Fe6Mn3Ni2Pd (P4/mmm); PBEsol (remark: doubtful); elastic constant C13 140.4 GPa; elastic constant C33 300.5 GPa; elastic constant C44 157.2 GPa; largest spin moment on one atom 2.017 μB; Poisson's ratio (Hill average) 0.247; longitudinal speed of sound in a polycrystal 6.239 km/s
MgBeZn2Te4 (P3m1); PBEsol; elastic constant C13 27.45 GPa; elastic constant C33 99.63 GPa; elastic constant C44 15.74 GPa; Poisson's ratio (Hill average) 0.309; longitudinal speed of sound in a polycrystal 3.864 km/s; transverse speed of sound in a polycrystal 2.030 km/s